DFT results

Calculations on cubic Os2VAl intermetallic (No. 225) with r2SCAN yield a theoretical density of 14.12 g/cc, a cohesion energy of 6.70 eV/atom and a DOS at the Fermi level of 0.165 per eV per atom.

Calculations on Ru4GaAl4Ge (Pmma) with r2SCAN-L yield a ΔEf of -0.56 eV/atom.